DFT results

crystal	symmetry	system	method	remark	result	experimental value
Mg₂MnHgTe₄	#156	same cell size and shape as Mg₂CdHgTe₄	TASK	-	net magnetization 0.6 μ_B/atom	-
Sr2Al3Sn	R-3m	-	DFT (PBEsol)	-	c33 76.59 GPa; c44 38.20 GPa; polarization-averaged intraband plasma energy 4.601 eV; free-carrier plasma energy in the ab plane 4.546 eV; c-axis unscreened plasma energy 4.707 eV; directionally averaged resistivity–mean free path product 15.64 10⁻¹⁶ Ω m²	-
Ca4PoTe3	Pm-3m	-	DFT (PBEsol)	-	ε(0) 13	-
Ruddlesden-Popper K₃Zn₂F₇	-	-	SCAN+rVV10	-	calculated smallest direct gap 6.161 eV	-
Sc3HfZr2P6	C2/m	-	r2SCAN+D3(BJ)+SOC	-	density of states within about 0.4 eV of the Fermi energy 0.348 states/eV per atom	-
K₂TeBr₄I₂	#87	same cell size and shape as Rb₂TeBr₄I₂	hybrid DFT (HSE06)	-	calculated E_gap 2.6 eV	-
V₂Ni	#69	-	DFT (PBEsol)	-	density of states within about 0.2 eV of the Fermi energy 0.987 states/eV per atom; average Fermi velocity 3.399 10⁵ m/s; shear modulus (VRH average) 74.61 GPa; E_VRH 200.7 GPa; νH 0.345; polycrystalline longitudinal elastic wave velocity vl 6.506 km/s	-
SnCSi₆	#111	-	DFT-LDA	without LO-TO splitting	highest Γ-point phonon frequency 580 1/cm	-
In₃Al₂As₂Bi₃	#44	-	PET-OMAD-S+D3(BJ) (machine-learned potential)	without LO-TO splitting	highest Γ-point phonon frequency 314 1/cm	-
zinc selenide	#160	+2% biaxial strain parallel to (0001)	hybrid DFT (HSE06)	-	calculated smallest direct gap 2.160 eV; energy difference ΔE with respect to the unstrained lattice 7.172 meV atom⁻¹; average in-plane stress (σxx + σyy)/2 (tensile > 0) 2.409 GPa	unstrained ZnSe (F-43m): band gap = 2.58 eV (298 K)
L12 PtAu3	Pm-3m	-	PET-OMAD-S (machine-learned potential)	-	average volume per atom 16 Å³ per atom	-
anatase HfO2	I41/amd	at 6 GPa	optB88-vdW	-	calculated smallest direct gap 4.610 eV	HfO2 (phase not stated) at ambient pressure: smallest direct gap = 5.9 eV